[revTPSS] CeTi2B2 (I4/mmm): calculated electronic band gap = 0.00 eV
[DFT-PBEsol] FeCoMn (Pnma): cell volume per atom = 9.9 A^3/atom
[HSE03] CdSiN2 (R-3m): calculated electronic band gap = 0.00 eV
[hybrid DFT (HSE06)] PbGe3SSe3 (Cm), uniaxially strained by -2.25% along [010], zero transverse strain: avg. NN distance rNN = 2.622 Å, shortest Se nearest-neighbour distance = 2.563 Å, distance from Se to its farthest first-shell neighbor = 3.440 Å
[DFT-PBEsol] YAP (YAlO3): me* = 1.48 m0
[DFT (r2SCAN)] In4GaN5 (I-4): Debye characteristic temperature from elastic data = 417.1 K
[MS-PBEl] Ga2F3 (C2/m), external pressure of 8 GPa: me* = 0.56 m0
[DFT (LDA)] Co4RhNi (P-6m2): local orbital moment on the most magnetic species = 0.068 μB, Poisson's ratio (Voigt–Reuss–Hill average) = 0.294, longitudinal wave velocity of the polycrystalline aggregate = 6.483 km s⁻¹, polycrystalline transverse sound velocity = 3.504 km s⁻¹, Debye characteristic temperature from elastic data = 527.9 K
[SevenNet-0 (machine-learned potential)] Ag5BiO5 (C2/m): cell volume per atom = 15.1 A^3/atom
[optB88-vdW] Pd7Al3 (C2/m) (remark: doubtful: it includes the strain energy of another functional's geometry): formation energy from the elements = -0.75 eV per atom
[DFT (r2SCAN)] Hf3Mn2Ag (P4/mmm), external pressure of 15 GPa: cell volume per atom = 15.5 A^3/atom
[AM05] InAlPAs (Pmm2), external pressure of 3 GPa: direction-averaged hole mass mh (harmonic mean) = 0.208 m0
[DFT-PBEsol] Rh6CuNiAl4 (I4/mmm): average DOS within approximately ±0.4 eV of the Fermi level = 0.698 states/eV per atom, spin polarisation of the electronic states near the Fermi level = -23.38 %, maximum local spin moment = 0.804 μB
[DFT (r2SCAN)] Nb2Rh2AlSb (I-42d): elastic modulus C13 = 127.2 GPa, elastic modulus C33 = 255.1 GPa, elastic modulus C44 = 80.82 GPa, Poisson's ratio (Voigt–Reuss–Hill average) = 0.311, longitudinal wave velocity of the polycrystalline aggregate = 5.813 km s⁻¹, polycrystalline transverse sound velocity = 3.047 km s⁻¹
[DFT (r2SCAN)] Pt3Ni3GeSi2 (I-4m2): formation energy from the elements = -0.50 eV per atom
[WC] Cu3Li (Pm-3m) (remark: doubtful): average electron speed at the Fermi level = 7.583 10⁵ m/s
[vdW-DF2] Fe2AlGe (I4/mmm) (remark: doubtful: it includes the strain energy of another functional's geometry): ΔE relative to the P4/mmm ordered structure (67% unlike pairs) = -11.98 meV/atom
[DFT (r2SCAN)] K2AgAuSe2 (P-6m2): cell volume per atom = 27.3 A^3/atom
[vdW-DF2] PtCuGaZn (F-43m), on the lattice of PtCuGaAl: average DOS within approximately ±0.2 eV of the Fermi level = 0.282 states/eV per atom, average electron speed at the Fermi level = 11.26 10⁵ m/s
[RPA@r2SCAN] LaGaWO6 (P312): formation energy from the elements = -2.63 eV per atom
[DFT (r2SCAN)] CaSnZn2O4 (Pmm2): density = 4.577 g/cm3, avg. NN distance rNN = 2.042 Å, unit cell dimension a = 3.586 Å, lattice parameter b = 7.056 Å, lattice parameter c = 5.068 Å, mean distance d_avg of the 4 nearest atoms from the Ca site = 2.233 Å
[hybrid DFT (HSE06)] Li2CrBr4 (C2/m): me* = 1.70 m0
[MGGAC] Na2Ta2Se3S (P3m1), +2% (0001) biaxial strain: direction-averaged hole mass mh (harmonic mean) = 0.607 m0
[DFT (r2SCAN)] Sc2Cu6Ge (C2/m), external pressure of 6 GPa: unit cell dimension a = 8.426 Å, lattice parameter b = 5.163 Å, lattice parameter c = 5.752 Å, density = 7.310 g/cm3, avg. NN distance rNN = 2.414 Å, shortest Sc nearest-neighbour distance = 2.703 Å
[TASK] α-SnS (Pnma): calculated minimum vertical band gap = 2.220 eV; vs expt.: smallest direct gap = 1.3 eV (orthorhombic, bulk)
[rev-vdW-DF2] LaCoIn6 (P4/mmm): average DOS within approximately ±0.2 eV of the Fermi level = 0.449 states/eV per atom
[HSE03] body-centered cubic Sn, external pressure of 3 GPa: calculated electronic band gap = 0.00 eV; vs expt.: Sn (α (gray tin)) at ambient pressure: band gap = 0.0 eV
[DFT (LDA)] TiGeO4 (Cmmm), same cell size and shape as ZrGeO4: calculated minimum vertical band gap = 0.867 eV
[SevenNet-0 (machine-learned potential)] K2SrPbSn2O7 (P3): formation energy from the elements = -1.68 eV per atom
[hybrid DFT (HSE06)] PbHg4S5 (I-4m2): calculated minimum vertical band gap = 0.900 eV
[DFT-PBEsol] Ba2Sr2SnGeS8 (Pm) (remark: doubtful: two programs disagree under PBEsol): me* = 0.51 m0
[WC] Nb5MoSn2 (P-4m2), -3% (001) biaxial strain, out-of-plane dimension fixed: average DOS within approximately ±0.2 eV of the Fermi level = 0.936 states/eV per atom